Crystal & Space group & System & Method & Remark & Result \\
\hline
monoclinic RbSc₅Te₈ & No. 12 & Va_Te⁰ (site 2 of 4), 28-atom cell & DFT-PBEsol & doubtful: it relaxed to a cell whose proportions differ from the given one's by over 8% & total spin moment ms of the cell 1.122 μ_B; largest on-site spin moment 0.101 μ_B \\
monoclinic NiCuS₄ & No. 15 & - & r²SCAN+rVV10 & - & lattice parameter a 12.18 Å; unit-cell edge length b 6.978 Å; c 5.403 Å; theoretical density 4.007 g cm⁻³; avg. NN distance rNN 2.112 Å; angle between the a and c axes of the conventional cell 115.3 ° \\
B2 ScCo & - & Hf_Sc, 1 in 16 & PBEsol+DMFT & - & largest long-lived d-shell local moment in the paramagnetic state 0.208 μ_B; maximum short-time (τ = 0) d-shell moment 1.365 μ_B \\
tetragonal CaLa₂Cu₂O₆ (101) & No. 139 & 3.7 Å film & DFT-PBEsol & - & specific surface energy 0.99 J/m2 \\
monoclinic FePt₂Ni₆ & No. 12 & - & EAM (force field) & - & bulk elastic modulus 183 GPa \\
HgZn₂S₃ & - & (112̄0)-oriented slab, about 8 Å thick (on the ordered crystal's own axes), with Se for the outermost S & PBEsol+D3(BJ) & - & calculated smallest direct gap 1.599 eV \\
tetragonal MgZr₂Pt & No. 99 & - & EAM (force field) & - & V/N 20.7 Å^3/atom \\
Al3BP2As2 & Pmm2 & neutral B vacancy, 72-atom cell & DFT-r2SCAN & doubtful & calculated max. energy gap near EF 0.807 eV \\
monoclinic MoAs₂ (molybdenum diarsenide) & No. 12 & Se_Mo, 1 in 12 & MACE-MPA-0 (machine-learned potential) & - & ΔE_sub 2.90 eV \\
orthorhombic Hf₂Zr₂CN (100) & No. 65 & 3.8 Å film & DFT-HSE06 & doubtful: it includes the strain energy of another functional's geometry & specific surface energy 2.26 J/m2 \\
W2ReMo2S6Se4 & Cm & - & vdW-DF3-opt1 & - & average DOS within approximately ±0.4 eV of the Fermi level 0.365 states/eV per atom \\
NiSi (nickel monosilicide) & - & (001)-oriented slab, about 11 Å thick, with Pt for the outermost Ni & DFT-PBEsol & - & average DOS within approximately ±0.2 eV of the Fermi level 0.331 states/eV per atom \\
LaIrRhO6 & P312 & - & DFT-r2SCAN & not the ground state & V/N 13.5 Å^3/atom \\
hexagonal Zr₂BTe & No. 194 & Va_B⁰, 32-atom cell, from the pure elements & DFT-HSE06 & doubtful: it includes the strain energy of another functional's geometry & energy of formation 1.95 eV \\
rhombohedral Pt₄Cu₃ & No. 146 & Va_Pt⁰ (site 2 of 2), 28-atom cell & r²SCAN+D3(BJ) & - & average DOS within approximately ±0.4 eV of the Fermi level 0.759 states/eV per atom \\
tetragonal YNi₂GeP & No. 107 & - & TASK & - & average DOS within approximately ±0.4 eV of the Fermi level 0.470 states/eV per atom \\